Simulation summary

compound & space group & system & functional & result & lab value \\
\hline
Ag₄GeP₁₀ & R3m & - & r²SCAN & mean phonon frequency (Ag) 96 cm-1; mean phonon frequency (Ge) 123 cm-1; mean phonon frequency (P) 309 cm-1 & - \\
Ba₃TiSn₂O₉ (barium titanium tin oxide) & P3̄m1 & 600 K & r²SCAN & lattice thermal conductivity within one 100 nm grain (a) 2.8 W/(m K); lattice thermal conductivity within one 100 nm grain (b) 2.8 W/(m K); lattice thermal conductivity within one 100 nm grain (c) 2.8 W/(m K) & - \\
kesterite Cu2ZnSnSe4 & I-4 & electrons & HSE06 with spin–orbit coupling & highest power factor over relaxation time (with a coefficient of at least 100 microvolt per K, 300 K) 1.2 ×10¹⁰ W/(m K² s); highest power factor over relaxation time (with a coefficient of at least 100 microvolt per K, 600 K) 4.4 ×10¹⁰ W/(m K² s); highest power factor over relaxation time (with a coefficient of at least 100 microvolt per K, 900 K) 22 ×10¹⁰ W/(m K² s) & - \\
BaNiCr2O8 & R-3 & - & r2SCAN+U & mean phonon frequency (Ba) 82 cm-1; mean phonon frequency (Ni) 209 cm-1; mean phonon frequency (Cr) 452 cm-1; mean phonon frequency (O) 447 cm-1 & - \\
tetragonal barium metatitanate & P4mm & - & r²SCAN & bulk modulus 115 GPa & bulk modulus 177 GPa (tetragonal, 293 K, polycrystal average from single-crystal data) \\
Ba₃Ru₂O₇ (barium ruthenium oxide) & I4/mmm & - & r²SCAN & volume 14 Å³/atom & - \\
Al₂BiSb (aluminum bismuth antimonide) & I4̄2d & - & r2SCAN+rVV10 and r2SCAN & electron Frohlich coupling 0.042; electron polaron binding 1.5 meV; electron polaron mass 0.062 m_e; hole Frohlich coupling 0.105; hole polaron binding 3.8 meV; hole polaron mass 0.36 m_e & - \\
Ca₂SF₂ & P3̄m1 & 600 K & r²SCAN & frequency below which heat is carried (50%) 103 cm-1; frequency below which heat is carried (90%) 226 cm-1 & - \\